Computed values

[RPBE//r2SCAN+rVV10] Si0.5Ge0.5(100) 2×1 with a single H bonded to each dimer atom, etch step (*Ge)2(*SiH)GeH + H2O2(g) → (*Ge)(*SiH)GeH(OH) + *Ge(OH) (H2O2 breaking the Ge-Ge back bond), 1.22 nm² cell (remark: r2SCAN+rVV10 missed its lab check on barriers; a higher saddle may lie on the way; a lower path may exist; a structure isn't fully relaxed; one random arrangement of the alloy; other bonds change too; the etchant has already bound at the start; the saddle may be that of another motion): activation energy from an intermediate = 3.15 eV, E_TS relative to the separated reactants = 0.83 eV
[transition-state theory on optB88-vdW//r2SCAN+rVV10] amorphous Al2O3 with 7.2 OH per nm², reaction O-H* + Ru(EtCp)2 → O-Ru(EtCp)* + EtCpH (Ru(EtCp)2 = bis(ethylcyclopentadienyl)ruthenium) at a full inhibitor layer of (dimethylamino)trimethylsilane (bound by SiMe3(NMe2) + H* → SiC3H9* + C2H7N; 2.7 per nm²), less one molecule per cell,, 1.11 nm² cell, gas at 10 Pa (remark: not checked against measurements; an unconfirmed saddle; one patch of a glass that a learned potential made; the slab has a lower form; with estimated vibrations): log10 of the site-normalised net rate (s⁻¹) at 150 °C, parallel reactions not considered = -21.4, log10 of the site-normalised net rate (s⁻¹) at 250 °C, parallel reactions not considered = -17.8, log10 of the site-normalised net rate (s⁻¹) at 350 °C, parallel reactions not considered = -15.3